{"compound": "pristine Cu(111) after an uptake of 1.5 F atoms nm⁻²", "system": "recoil ejection of Cu from the surface, kick along the outward normal to the Cu atom, which has 9 Cu-Cu and 1 Cu-F bonds to the surface and lies 1.40 Å below the highest atom, 0.66 nm² cell at 0 K, one trajectory after a recoil of 5.706 eV", "method": "r2SCAN molecular dynamics", "remark": "may be off, as the trajectory didn't conserve energy well", "force pulling the Cu back (at 121.97 fs) [eV/Å]": 0.84, "force pulling the Cu back (at 154.66 fs) [eV/Å]": 0.40}